Calculated properties

Ti3SnN (Cmcm), W_Ti (15-fold site), 1 out of 18 | HSE06 hybrid DFT | density of electronic states g(E) within roughly 0.4 eV on either side of the Fermi level: 0.419 states/eV per atom
NiPt3TiSi3 (Cmm2) | DFT (PBEsol) | theoretical energy band gap: 0.00 eV